First-principles data

tetragonal PbV4O9 (space group P4/n) (temperature: 300) was studied in Boltzmann equation in r2SCAN+U, where its mean width of the phonons, as a share of their frequency, in r2SCAN+U at 300 K equals 1.9 % and its share of the lattice thermal conductivity that is tunnelling between modes at 300 K by the Boltzmann equation in r2SCAN+U equals 10.68 %.

rhombohedral TlCuO (space group R-3c) (temperature: 300) was studied in Boltzmann equation in r2SCAN+U, where its mean width of the phonons, as a share of their frequency, in r2SCAN+U at 300 K equals 11.6 %.

monoclinic Ac3Co2NbO9 (space group P21/c) (temperature: 300) was studied in Boltzmann equation in r2SCAN+U, where its mean width of the phonons, as a share of their frequency, in r2SCAN+U at 300 K equals 3.3 % and its share of the lattice thermal conductivity that is tunnelling between modes at 300 K by the Boltzmann equation in r2SCAN+U equals 27.49 %.

cubic Rb2Ni2Cr3O12 (space group P213) (temperature: 300) was studied in Boltzmann equation in r2SCAN+U, where its mean width of the phonons, as a share of their frequency, in r2SCAN+U at 300 K equals 7.6 % and its share of the lattice thermal conductivity that is tunnelling between modes in r2SCAN+U at 300 K equals 67 %.

orthorhombic lead nickel tungstate (space group Pnma) (temperature: 300) was studied in Boltzmann equation in r2SCAN+U, where its mean width of the phonons, as a share of their frequency, in r2SCAN+U at 300 K equals 7.2 % and its share of the lattice thermal conductivity that is tunnelling between modes in r2SCAN+U at 300 K equals 45 %.

monoclinic Mg16Ni21O40 (space group C2/m) (temperature: 300) was studied in Boltzmann equation in r2SCAN+U, where its mean width of the phonons, as a share of their frequency, in r2SCAN+U at 300 K equals 1.1 % and its share of the lattice thermal conductivity that is tunnelling between modes at 300 K by the Boltzmann equation in r2SCAN+U equals 9.03 %.

Within Boltzmann equation in r2SCAN+U, monoclinic La5Co3NbO13 (space group P21) (temperature: 300) is found to have a mean width of the phonons, as a share of their frequency, in r2SCAN+U at 300 K of 3.5 % and a share of the lattice thermal conductivity that is tunnelling between modes at 300 K by the Boltzmann equation in r2SCAN+U of 27.85 %.

monoclinic CmVO4 (space group P21/c) (temperature: 300) was studied in Boltzmann equation in r2SCAN+U, where its mean width of the phonons, as a share of their frequency, in r2SCAN+U at 300 K equals 3.3 % and its share of the lattice thermal conductivity that is tunnelling between modes at 300 K by the Boltzmann equation in r2SCAN+U equals 18.91 %.

Within Boltzmann equation in r2SCAN+U, tetragonal Tb2CrTaO7 (space group P4122) (temperature: 300) is found to have a mean width of the phonons, as a share of their frequency, in r2SCAN+U at 300 K of 6.7 % and a share of the lattice thermal conductivity that is tunnelling between modes at 300 K by the Boltzmann equation in r2SCAN+U of 57.98 %.

Within Boltzmann equation in r2SCAN+U, trigonal KCoMn2O6 (space group P-31m) (temperature: 300) is found to have a mean width of the phonons, as a share of their frequency, in r2SCAN+U at 300 K of 0.7 % and a share of the lattice thermal conductivity that is tunnelling between modes at 300 K by the Boltzmann equation in r2SCAN+U of 1.00 %.

Within Boltzmann equation in r2SCAN+U, orthorhombic La2Cu2O5 (space group Pnma) (temperature: 300) is found to have a mean width of the phonons, as a share of their frequency, in r2SCAN+U at 300 K of 4.0 %.

Within Boltzmann equation in r2SCAN+U, triclinic perovskite bismuth nickelate (temperature: 300) is found to have a mean width of the phonons, as a share of their frequency, in r2SCAN+U at 300 K of 2.7 % and a share of the lattice thermal conductivity that is tunnelling between modes in r2SCAN+U at 300 K of 12 %.